DFT results

crystal  space group  functional  result
Mg<sub>5</sub>Pd<sub>6</sub>As  Cmmm  r2SCAN  absorption of a small sphere in water (400 to 700 nm) 27 μm²/μm³; absorption of a small sphere in water (700 to 1350 nm) 4.8 μm²/μm³
CaFeTi(PO<sub>4</sub>)<sub>3</sub>  R3c  r2SCAN+U  field gradient Vzz (Ti) -0.146 ×10²¹ V/m²; field gradient's asymmetry (Ti) 0.00; quadrupole coupling size (Ti) 0.871 MHz; highest NQR line (Ti) 0.187 MHz; field gradient Vzz (P) 1.78 ×10²¹ V/m²; field gradient's asymmetry (P) 0.83
Ba<sub>4</sub>SrMo<sub>3</sub>O<sub>12</sub>  Immm  r2SCAN+U  energy above hull 53 meV/atom; density 6.30 g/cm³
Y<sub>8</sub>CuAg<sub>2</sub>  Cm  r2SCAN  magnetisation 0.031 T; spin polarisation at Fermi level -11 %
MnPt<sub>2</sub>Cu<sub>6</sub>  C2/m  r2SCAN  largest spin moment within a sphere 3.89 μB
TiIr<sub>3</sub>B<sub>4</sub>  P6<sub>3</sub>/m  r2SCAN  permittivity at 633 nm (ε1) 12; permittivity at 633 nm (ε2) 24
Ba<sub>3</sub>(CO<sub>3</sub>)Cl<sub>4</sub>  Pnma  r2SCAN  shear modulus 15.9 GPa; Young's modulus 41.4 GPa; Poisson ratio 0.30; density 4.07 g/cm³; hydrostatic bulk modulus 33.9 GPa; universal anisotropy index 0.42
Sr<sub>6</sub>Sn<sub>2</sub>O  P2<sub>1</sub>/c  r2SCAN  nearest neighbours (Sr–O) 2.59 Å; nearest neighbours (Sr–Sn) 3.40 Å
Au<sub>2</sub>PdSn  I-4m2  r2SCAN  volume 17.8 Å³/atom
Ca2MnTa2O8  C2/c  r2SCAN+U  elastic constant (C44) 61.5 GPa; elastic constant (C55) 48.0 GPa; elastic constant (C66) 31.9 GPa; elastic constant (C15) 19.5 GPa; elastic constant (C25) -2.9 GPa; elastic constant (C35) 20.5 GPa
Sc<sub>4</sub>Pd<sub>3</sub>Ga  R-3m  r2SCAN  field gradient Vzz (Ga) -1.43 ×10²¹ V/m²; field gradient's asymmetry (Ga) 0.00; quadrupole coupling size (Ga) 5.91 MHz; highest NQR line (Ga) 2.95 MHz
HgFe(SCN)4  I-4  r2SCAN  gap slope with pressure -65.7 meV/GPa; calculated gap slope with log volume 0.40 eV; calculated least direct gap slope with log volume -0.08 eV; log moment slope with log volume 0.02; hydrostatic bulk modulus 6.1 GPa